DFT results

Compound, Symmetry, Case, Method, Remark, Result, experiment
orthorhombic Ir2W, "Cmcm, No. 63", -, r2SCAN, -, mean energy of a set of vacancies 2.83 eV, -
cubic BiK3O3, "I-43m, No. 217", -, HSE06, -, volume 22.2 Å³/atom, -
hexagonal Bi2Au2LaCs, "P63/mmc, No. 194", -, r2SCAN, -, energy of formation -0.74 eV/atom, -
triclinic RuCd8Hg2LiS12, "P1, No. 1", -, r2SCAN+rVV10, -, shear modulus 14 GPa; Young's modulus 39 GPa, -
normal spinel Al2MgO4, -, (100) slab, r2SCAN, may be polar, surface energy 2.49 J/m2, "Al2MgO4 (spinel, Fd-3m): mean surface energy = 1.8 J/m² (surface enthalpy, average over faces, derived indirectly, oxide melt solution calorimetry)"
monoclinic HfMgAc2Te6, "P21/c, No. 14", (10-2) slab, r2SCAN+rVV10, -, surface energy 0.67 J/m2, -
rhombohedral TiGa2Sr2Ba2TeO12, "R-3m, No. 166", -, r2SCAN, -, density 6.01 g/cm³; cohesive energy 5.31 eV/atom, -
orthorhombic Au3Nd2LaBa, "Cmcm, No. 63", -, r2SCAN, -, energy of formation -0.73 eV/atom, -